{"formula": "a-InGaZnO4 (cooling rate 270 K/ps)", "case": "Ga atom (bonded to 4 O; 3.64 Å from the defect) at an O vacancy holding two H (charge +2; as one H on metal and a hydroxyl; the missing O was bonded to 2 In and 2 Ga; nearest metals Ga at 1.8 Å, In at 2.0 Å, Ga at 2.4 Å, In at 2.6 Å and In at 3.7 Å)", "xc": "r2SCAN meta-GGA", "remark": "not checked against measurements; a learned potential made the glass; without the cell's charged background, about 0.2 eV higher per unit of positive charge; with the core hole its sign may differ", "initial-state Ga 1s core-level binding energy shift relative to the Ga average in the defect-free film [eV]": 0.13, "initial-state chemical shift of the Ga 1s XPS binding energy from the same atom's defect-free value [eV]": 0.25}
{"formula": "non-crystalline Ga2O3", "case": "Ga atom (bonded to 4 O; 2.69 Å from the defect) at an O vacancy (charge +2; the missing O was bonded to 3 Ga; nearest metals Ga at 2.1 Å, Ga at 2.1 Å, Ga at 2.3 Å, Ga at 2.7 Å and Ga at 3.1 Å)", "xc": "r2SCAN meta-GGA", "remark": "not checked against measurements; a learned potential made the glass; without the cell's charged background, about 0.2 eV higher per unit of positive charge; with the core hole its sign may differ", "initial-state Ga 1s core-level binding energy shift relative to the Ga average in the defect-free film [eV]": -0.03, "initial-state chemical shift of the Ga 1s XPS binding energy from the same atom's defect-free value [eV]": 0.42}